Simulation summary

formula; symmetry; system; method; remark; surface formation energy [J m⁻²]
Nb2CuSi2; Immm; (121) surface; DFT-r2SCAN; -; 1.76
perovskite LuGaO3; Pnma; (1 0 0) surface; DFT-r2SCAN; -; 1.61
MgV5O10; P1; (1 0 2) surface; r2SCAN+U+rVV10; -; 1.00
monoclinic Ba2TiO4; -; (1 0 0) surface; DFT-r2SCAN; -; 0.73
ZnGaPbBi3; Imm2; (1 0 3) surface; r2SCAN+rVV10; -; 0.45
NbNiAl; Amm2; (120) surface; DFT-r2SCAN; -; 2.42
AgGaTeSe; Cc; (1 1 -1) surface; r2SCAN+rVV10; -; 0.44
Sr2Rh2Zn; Immm; (011) surface; DFT-r2SCAN; -; 0.88
half-Heusler MgAuSn; F-43m; (111) surface; r2SCAN+rVV10; -; 1.02
TiNb2C3; C2/m; (1 0 -1) surface; DFT-r2SCAN; -; 1.65
SrCuSb; P63/mmc; (10-13) surface; DFT-r2SCAN; -; 0.83
C6N4; P21/c; (2 0 -1) surface; r2SCAN+rVV10; -; 0.17
LiBaB3S6; Cc; (11-1) surface; DFT-r2SCAN; -; 0.30
Zr15TaO32; I222; (1 0 0) surface; DFT-r2SCAN; -; 2.06
CaLaGa3OS6; Cmm2; (2 2 1) surface; DFT-r2SCAN; -; 0.63
C15 TaV2; Fd-3m; (331) surface; DFT-r2SCAN; -; 3.00
AgCuIn2Te4; I-4; (1 2 1) surface; r2SCAN+rVV10; may be polar; 0.55
MgPt2Ga2; Pmmn; (0 1 1) surface; DFT-r2SCAN; -; 1.02
Mn2Ga2Ge; C2/m; (1 1 -2) surface; DFT-r2SCAN; -; 1.06
BiMnVO5; P-1; (10-1) surface; r2SCAN+U; -; 0.57
In3Te; Imma; (0 1 1) surface; RPBE; perhaps lowered by a distortion; 0.10
Nb5Ga4; P63/mcm; (11-20) surface; DFT-r2SCAN; -; 2.28
WAl; Fd-3m; (221) surface; DFT-r2SCAN; -; 2.35
TiRuSi; Ima2; (110) surface; DFT-r2SCAN; -; 2.56